DFT results

Compound; Space group; Functional; Remark; Density of states effective mass for electrons mde with the HSE06 hybrid functional [m₀]
NiSnBr6; P-31c; HSE06 with spin-orbit coupling where it matters, at 300 K; without spin-orbit coupling; 1.07
AgZn2InTe4; I-42m; HSE06 with spin-orbit coupling where it matters, at 300 K; -; 0.10
In7Te10; R32; HSE06 with spin-orbit coupling where it matters, at 300 K; -; 0.44
FeSi-type RuSi; P213; HSE06 with spin-orbit coupling where it matters, at 300 K; -; 12.78
Ba2La2O5; Pnma; HSE06 with spin-orbit coupling where it matters, at 300 K; -; 0.52
Mg2Sn2AsP3; C2; HSE06 with spin-orbit coupling where it matters, at 300 K; -; 0.15
MgIn2SnAs4; I-42m; HSE06 with spin-orbit coupling where it matters, at 300 K; -; 0.06
Ag4HgGe2S7; Cc; HSE06 with spin-orbit coupling where it matters, at 300 K; -; 0.20